{"formula": "KAgOsBr6", "sg": "P312", "xc": "r2SCAN+rVV10", "maximum integrated spin magnetization within an atomic sphere [Bohr magnetons]": 1.19}
{"formula": "FeAl(BO3)2", "sg": "R-3", "xc": "r2SCAN+U", "maximum integrated spin magnetization within an atomic sphere [Bohr magnetons]": 4.09}
{"formula": "Ca₂TiPd₃Sb₄", "sg": "P4̄m2, no. 115", "xc": "r2SCAN meta-GGA", "maximum integrated spin magnetization within an atomic sphere [Bohr magnetons]": 0.53}
{"formula": "Sc₄P₂Se", "sg": "R3̄m, no. 166", "xc": "r2SCAN meta-GGA", "maximum integrated spin magnetization within an atomic sphere [Bohr magnetons]": 0.15}
{"formula": "Nb2Co3Ir3", "sg": "Pmmm", "xc": "r2SCAN meta-GGA", "maximum integrated spin magnetization within an atomic sphere [Bohr magnetons]": 1.48}
{"formula": "CsCoRhSe₃", "sg": "P2₁/m, no. 11", "xc": "r2SCAN+rVV10", "maximum integrated spin magnetization within an atomic sphere [Bohr magnetons]": 2.16}
{"formula": "SrFe₂Ga₉", "sg": "P6/mmm, no. 191", "xc": "r2SCAN meta-GGA", "maximum integrated spin magnetization within an atomic sphere [Bohr magnetons]": 1.27}
{"formula": "HfTi₃Ga₂", "sg": "Pmc2₁, no. 26", "xc": "r2SCAN meta-GGA", "maximum integrated spin magnetization within an atomic sphere [Bohr magnetons]": 1.04, "total energy of the lowest non-AM ordering minus that of the lowest AM ordering [meV per magnetic atom]": -34}
{"formula": "Ti6NbSb", "sg": "Amm2", "xc": "r2SCAN meta-GGA", "maximum integrated spin magnetization within an atomic sphere [Bohr magnetons]": 0.79}
{"formula": "Ce₅C₆Br₃", "sg": "C2/m, no. 12", "xc": "r2SCAN meta-GGA", "maximum integrated spin magnetization within an atomic sphere [Bohr magnetons]": 0.87}
{"formula": "CrZrSbO₆", "sg": "P4₂nm, no. 102", "xc": "r2SCAN+U", "maximum integrated spin magnetization within an atomic sphere [Bohr magnetons]": 2.46, "total energy of the lowest non-AM ordering minus that of the lowest AM ordering [meV per magnetic atom]": -1.0}
{"formula": "Ca3Ni2Pd7", "sg": "R-3m", "xc": "r2SCAN meta-GGA", "maximum integrated spin magnetization within an atomic sphere [Bohr magnetons]": 0.78}